First-principles data

| formula | space group | case | theory | remark | axial hyperfine parameter b of ⁹¹Zr (defined by A∥ = a + 2b) [MHz] |
|---|---|---|---|---|---|
| HfZrO4 | Pc | F on O's site next to Y on Zr's site, polar orthorhombic phase, Hf and Zr in alternate (001) planes, charge -1, spin 1/2, on the O site with 1 Hf and 2 Zr at a mean 2.11 Å, about C1 symmetry, nucleus: Zr with 7 O at 2.07 to 2.22 Å, 3.33 Å from the atom with the most spin | HSE | hardly checked against measurements for such a metal; this charge is never the stable one; the orbital term is left out, and may be large; the isotropic part lacks core polarization | -2.94 |
| monoclinic ZrO2 | P21/c, #14 | F-La pair (F(O)–La(Zr)), charge +1, spin 1/2, on the O site with 3 Zr at a mean 2.09 Å, about C1 symmetry, nucleus: Zr with 7 O at 2.03 to 2.32 Å, 3.95 Å from the atom with the most spin | DD-PBE0 on HSE06 geometries | a lower, rearranged state exists; the isotropic part lacks core polarization | -3.89 |